Simulation summary

1. BaSr$_5$SSe$_3$Te$_2$ [Cm]: DFT-HSE06 (remark: doubtful: it includes the strain energy of another functional's geometry) mixing enthalpy with respect to C2/m Ba$_6$SSe$_3$Te$_2$ and C2/m Sr$_6$SSe$_3$Te$_2$ 1.353 meV atom⁻¹